Simulation summary

1. Ga<sub>4</sub>AsSb<sub>3</sub> (P-4m2), neutral copper interstitial (Cu<sub>i</sub>), calculated in a cell of 32 atoms: HSE06 computed widest gap in the density of states around E<sub>F</sub> 0.505 eV, computed energy of the lowest unoccupied state relative to the highest occupied state 0.000 eV [lab value: undoped GaAs0.25Sb0.75 (alloy, F-43m): band gap 0.68 eV (polycrystal, 300 K, optical)]
2. Ba<sub>2</sub>IrPt<sub>3</sub>Ge<sub>4</sub> (P-4m2), neutral barium self-interstitial (Ba<sub>i</sub>), 30-atom host supercell, chemical potentials taken from the elemental phases: r2SCAN formation energy 3.48 eV
3. MnIr7 (I4/mmm), V substituting for Mn, 1 in 4: r2SCAN+rVV10 substitution energy E<sub>sub</sub> -1.17 eV
4. CdCo2F6 (P-31m), (10-10) surface, 17.9 Å film: HSEsol maximum site-projected spin moment 2.733 Bohr magnetons
5. Ta<sub>2</sub>NbAl<sub>2</sub> (P4/mbm), (100) face, 13.9 Å thick film: HSE06 N(E) within ~0.2 eV of E<sub>F</sub> 0.444 states/eV per atom
6. Fe<sub>2</sub>RhAu, slab model of the (100) surface, film thickness ca. 8 Å, Miller indices {110} referred to the underlying tetragonal lattice: PBEsol+DMFT largest screened d-shell local moment in the paramagnetic phase 2.811 Bohr magnetons, largest instantaneous d-electron local moment 2.944 Bohr magnetons
7. BaMgZn<sub>2</sub>Al<sub>2</sub> (P-3m1), neutral magnesium vacancy defect (Vac<sub>Mg</sub>), calculated in a cell of 24 atoms: N12 N(E) within ~0.4 eV of E<sub>F</sub> 0.475 states/eV per atom
8. Sc<sub>4</sub>C<sub>3</sub> (I-43d), strontium on the scandium site (Sr<sub>Sc</sub>), 1-in-16 replacement: SCAN (remark: doubtful: it includes the strain energy of another functional's geometry) substitution energy E<sub>sub</sub> 3.64 eV